{"compound": "(101̄0) TaMoN₂ surface", "space_group": "P3̄m1, #164", "system": "12.4 Å thick", "method": "mBEEF", "remark": "doubtful: it includes the strain energy of another functional's geometry", "E_surf [J/m2]": 1.97}
{"compound": "KAuSe₂", "space_group": "P4/mbm, #127", "system": "Mg_{Au} defect, 25% Mg substitution", "method": "DFT (r2SCAN)", "unit cell dimension a [Å]": 7.808, "unit-cell parameter c [Å]": 3.688, "average distance from the dopant site to its 4 nearest neighbors [Å]": 2.592, "ΔV_atom/V_atom [%]": 0.460}
{"compound": "LaBrI₂", "space_group": "Cmcm, #63", "system": "2D sheet, 2-layer slab", "method": "r²SCAN+D3(BJ)", "ionization potential [eV]": 6.54}
{"compound": "Hf₃TiS₅Se₃", "space_group": "Cm, #8", "system": "2D sheet, 2-layer slab", "method": "r²SCAN+D3(BJ)", "remark": "doubtful", "electron affinity [eV]": 5.46}
{"compound": "(101̄0) Sr₂Mg₆Zn₃ surface", "space_group": "P6̄2m, #189", "system": "7.4 Å thick", "method": "r²SCAN+D3(BJ)-ATM", "WF [eV]": 3.27}
{"compound": "CsAlCl₄", "space_group": "Pnma, #62", "system": "Te_{Cl} defect (site 1 of 3), 1 out of 32", "method": "HISS", "theoretical maximum gap around the Fermi energy [eV]": 3.110, "theoretical occupied-unoccupied gap [eV]": 1.945, "total spin magnetic moment of the cell [μB]": 1, "largest local magnetic moment (spin contribution) [μB]": 0.461}
{"compound": "Si2Te", "system": "sheet", "method": "N12-SX", "ionization potential [eV]": 4.23}
{"compound": "(110) Bi₂SeO₆ surface", "space_group": "Ccce, #68", "system": "10.7 Å thick", "method": "hybrid DFT (HSE06)", "mean nearest-neighbour distance [Å]": 1.873, "film thickness (nucleus to nucleus) [Å]": 10.48, "shortest interatomic distance d_min [Å]": 1.612}
{"compound": "Mn₂FeCo", "space_group": "R3m, #160", "method": "DFT (PBEsol)", "remark": "without LO-TO splitting", "ω_max(Γ) [1/cm]": 273}
{"compound": "LaAuAs", "space_group": "P3m1", "method": "DFT (r2SCAN)", "unit cell dimension a [Å]": 4.402, "unit-cell parameter c [Å]": 4.299}
{"compound": "CdAg11Al20", "space_group": "I-4m2", "method": "DFT-LDA", "density of states within about 0.4 eV of the Fermi energy [states/eV per atom]": 0.366}
{"compound": "(110) NaLi₂Sb surface", "space_group": "Fm3̄m, #225", "system": "12.0 Å thick", "method": "DFT (r2SCAN)", "ionization potential [eV]": 3.87}